When NaYIn₂Cl₆ [R3] (constrained to the NaScIn₂Cl₆ lattice) is calculated with PBEsol (remark: without LO-TO splitting), the top zone-centre optical mode is 289 1/cm.

When BaSrPdAg [F4̄3m] is calculated with HSE06 (remark: without LO-TO splitting), the top zone-centre optical mode is 108 1/cm.

We ran rVV10 on Cu₂SiCl₆ [R3] (remark: without LO-TO splitting) and found that its top zone-centre optical mode is 352 1/cm.

When RbMoF6 [R-3] is calculated with PBEsol (remark: without LO-TO splitting), the top zone-centre optical mode is 658 1/cm.

When Cr3Ge [Pm-3n] (-3% biaxial strain in the (001) plane) is calculated with PET-OMAD-S (machine-learned potential) (remark: without LO-TO splitting), the top zone-centre optical mode is 376 1/cm.

When MgCd₂Sn [P4/mmm] is calculated with PET-OMAD-S (machine-learned potential) (remark: without LO-TO splitting), the top zone-centre optical mode is 189 1/cm.

When Pb2SnSe3 [Immm] is calculated with PBEsol (remark: without LO-TO splitting), the top zone-centre optical mode is 133 1/cm.

We ran PBEsol on CsAuCdTe₂ [Cmme] (remark: without LO-TO splitting) and found that its top zone-centre optical mode is 195 1/cm.

When Sr₂Pt₂GaGe [P4mm] is calculated with SevenNet-l3i5 (machine-learned potential) (remark: doubtful: it relaxed to a cell whose proportions differ from the given one's by over 8%; without LO-TO splitting), the top zone-centre optical mode is 185 1/cm.

When BaEu₄Li [P4/mmm] is calculated with r2SCAN (remark: without LO-TO splitting), the top zone-centre optical mode is 227 1/cm.

When D022 TaAl₃ (under biaxial strain of +2% in the (001) plane, other dimensions fixed) is calculated with PBEsol (remark: without LO-TO splitting), the top zone-centre optical mode is 330 1/cm.

We ran PBEsol on TiV2Au [F-43m] (remark: without LO-TO splitting) and found that its top zone-centre optical mode is 242 1/cm.

We ran HSE06 on Ag3BiS4 [I-42m] (on the lattice of Ag3BiSe4) (remark: without LO-TO splitting) and found that its top zone-centre optical mode is 274 1/cm.

When SrAuGe [P6̄m2] is calculated with PET-OMat-S (machine-learned potential) (remark: without LO-TO splitting), the top zone-centre optical mode is 180 1/cm.

We ran r2SCAN on Ge3Sn5 [R3m] (remark: without LO-TO splitting) and found that its top zone-centre optical mode is 229 1/cm.

When Nb2H [C222] is calculated with PBEsol (remark: without LO-TO splitting), the top zone-centre optical mode is 1424 1/cm.

We ran rev-vdW-DF2 on Sn₃SSe₅ [P3m1] (remark: without LO-TO splitting) and found that its top zone-centre optical mode is 288 1/cm.

We ran SevenNet-0 (machine-learned potential) on WMoSn [I4/mmm] (at 4.5 GPa) (remark: without LO-TO splitting) and found that its top zone-centre optical mode is 193 1/cm.

When Au₃In [P4/mmm] is calculated with PET-OMAD-S (machine-learned potential) (remark: without LO-TO splitting), the top zone-centre optical mode is 158 1/cm.

When CdSnS₂ [Amm2] (constrained to the PbSnS₂ lattice) is calculated with LDA (remark: without LO-TO splitting), the top zone-centre optical mode is 228 1/cm.

We ran PBEsol on Pb₃Ge₅ [Amm2] (+0.75% biaxial strain parallel to (010)) (remark: without LO-TO splitting) and found that its top zone-centre optical mode is 232 1/cm.

When Ga2Al3O8 [C2/m] (+2% biaxial strain in the (010) plane, other dimensions held) is calculated with PBEsol (remark: without LO-TO splitting), the top zone-centre optical mode is 720 1/cm.

We ran PBEsol on ZrGa₂Ge [P4/mmm] (remark: without LO-TO splitting) and found that its top zone-centre optical mode is 216 1/cm.

When FrRb₂Ag₃P₂ [R3̄m] is calculated with r2SCAN (remark: without LO-TO splitting), the top zone-centre optical mode is 302 1/cm.